Calculated properties

When w-GaN:Y with Y at 8.33% of cation sites ((0001) film, 0% epitaxial strain, one Ga₄₄Y₄N₄₈ SQS supercell) is calculated with r²SCAN+rVV10, the volume/cation is 23.56 Å³, the c/a lattice parameter ratio is 1.612, the average internal cell parameter u, in units of c is 0.3794 and the σ∥ (mean in-plane stress, tensile positive) is 0.0 GPa.

We ran HSE06-D3(BJ)//r²SCAN+rVV10 on the reaction O-HfI3* + H → O-HfI2* + HI (ligand's removal by a hydrogen atom; following O-H* + HfI4 → O-HfI3* + HI; the grafted Hf is bonded to one O and one OH of the surface) on α-cristobalite SiO₂(101) with single silanols (one OH per surface Si) at 4.9 per nm² (A = 1.63 nm² per surface cell) (remark: not checked against measurements; no saddle was found) and found that its ΔE‡_overall, largest rise from any state to a subsequent one, desorption step included is 0.85 eV.

When the reaction CH3CCH3* → CH3CCH2* + H* on Si-terminated tetragonal WSi2(112) is calculated with r²SCAN+rVV10//rev-vdW-DF2 (remark: the same calculation in rev-vdW-DF2 missed its lab check), the energy barrier for the surface reaction from the adsorbed initial state is 0.89 eV.

We ran harmonic transition-state theory on RPBE//rev-vdW-DF2 on the elementary step CH₂C(C)OH* + * → CHC(C)OH* + H* on Rh(211) and found that its log10(kf/s⁻¹) at 200 °C is 10.9, its log10(kf/s⁻¹) at 300 °C is 11.2, its log10(kf/s⁻¹) at 400 °C is 11.5 and its 300 °C reverse rate constant per site at unit coverages, log10(k/s⁻¹) is 6.7.

When the transition state of the gas-phase protolysis Ir(EtCp)(chd) + CH3OH → Ir(CH3O)(chd) + EtCpH (singlet path; EtCpH: 1-ethylcyclopentadiene, chd: 1,3-cyclohexadiene) is calculated with ωB97X-D3(BJ), the imaginary frequency ν‡ (absolute value) is 1289 1/cm and the Hirshfeld charge of the first reactant fragment is -0.01 e.

We ran DFT (r2SCAN) on Al substituting for Ni at the Σ11 (113)[1-10] symmetric tilt grain boundary in fluorite NiSi2 (one solute atom per 0.72 nm²) (remark: not checked against measurements) and found that its impurity segregation energy at the most favourable site with respect to a substitutional lattice site in bulk NiSi₂ (negative = exothermic) is -0.52 eV.

When the aqueous oxidation of the Ga-N bond of GaCl2(H2O)-NH2 (a cluster model of GaN) by Br2 (3 further explicit waters, etchant at 1 mol/L) is calculated with PBE0-D3(BJ)/SMD//B3LYP-D4 (remark: this method missed its lab check; includes the metal's uptake of water; the metal may hold too few waters), the G(reactant complex) − G(separated reactants) at 25 °C is 23.2 kJ mol⁻¹ and the ΔGPC relative to isolated reactants (T = 25 °C) is 16.3 kJ mol⁻¹.

We ran r²SCAN on PBEsol geometries on a random distribution of Li on the Al sublattice of LiAl₃ in No. 221 (c = 5.8/100 per lattice site, or 8% relative to Al sites only) and found that its density of states at the Fermi level is 0.31 states/(eV atom).